Computed values

[r²SCAN] monoclinic Ru-Rh compound Ru5Rh2 (C2/m), Au atom occupying a Rh lattice site (AuRh), sublattice concentration 1/10: unit cell dimension a = 8.901 Å, unit-cell edge length b = 2.682 Å, lattice constant c = 8.068 Å, average distance from the impurity site to the 12 nearest atoms = 2.744 Å, per-atom volume change ΔV/V_0 = 0.741 %
[GGA-PBE] rhombohedral ordered Si0.5Ge0.25Sn0.25 (R3m), neutral Ge-on-Sn antisite (GeSn), 52 atoms/cell: average displacement of first-nearest-neighbor atoms away from the defect site = -0.140 Å, largest host-atom relaxation distance = 0.142 Å
[GGA-PBEsol] monoclinic ordered Hf0.5Zr0.5O2 (P21), (001) facet, 5.3-Å-thick slab: E_vac − E_CBM = 1.00 eV
[GGA-PBEsol] CdSe (Fm-3m): unit cell dimension a = 5.627 Å, volumetric mass density = 7.133 g/cm^3, average distance from each atom to its closest neighbor = 2.814 Å, shortest interatomic distance d_min = 2.814 Å [experiment: CdSe (wurtzite, P63mc): density 5.6738 g/cm³ (298 K, X-ray density)]
[MACE-MPA-0 (machine-learned potential)] orthorhombic Mg4GeSiO8 (Ima2): heat of formation = -2.70 eV per atom
[rVV10] PbBr2 (P3m1), neutral Br vacancy (site 2 of 6), 36-atom cell (remark: doubtful: the moment doesn't fit the electron count, so bands are partly filled on this k-mesh): M_tot per cell = 0.778 μ_B, maximum local spin moment = 0.085 μ_B
[GGA-PBE] monoclinic SnSi5Ge5C (Pm), neutral Ge interstitial (Ge_i), 24 atoms/cell: near-Fermi-level density of states (DOS, window half-width ≈ 0.4 eV) = 0.122 states/eV per atom
[GGA-PBE] orthorhombic Ti-Ta compound TiTa (Cmmm), (010) facet, 9.3-Å-thick slab: work function = 4.61 eV
[GGA-PBEsol] tetragonal Cu2NF (P-4m2), C atom occupying a N lattice site (CN), 12.5% C doping: unit cell dimension a = 2.859 Å, lattice constant c = 5.586 Å, average distance from the impurity site to the 4 nearest atoms = 1.873 Å, per-atom volume change ΔV/V_0 = -0.335 %
[MACE-MPA-0 (machine-learned potential)] tetragonal neodymium rhodium silicide (NdRh2Si2) (I4/mmm), (100) facet, 8.1-Å-thick slab: E_surf = 1.51 J/m2
[GGA-PBEsol] ZnSnI5Br, 2D sheet: average distance from each atom to its closest neighbor = 2.744 Å, height difference Δz between the highest and lowest atoms = 3.360 Å, unit cell dimension a = 6.972 Å, unit-cell edge length b = 6.973 Å, mean interatomic distance between bromine and its 2 nearest neighbouring atoms = 2.648 Å, mean interatomic distance between iodine and its 2 nearest neighbouring atoms = 2.835 Å
[LAK] monoclinic SnGe2O6 (C2/c), (001) facet, 10.6-Å-thick slab: ionization energy = 7.53 eV